| Compound | Space group | Case | Method | Magnetic moment [Bohr magnetons per atom] |
|---|---|---|---|---|
| UHg2 | P6/mmm | (11-20) surface, 7.6 Å film | r2SCAN meta-GGA | 1.2 |
| manganese aluminum silicide MnAl₆Si₂ | P6̄2m | (101̄0) facet, film thickness 5.9 Å | HSE06 hybrid DFT | 0.2 |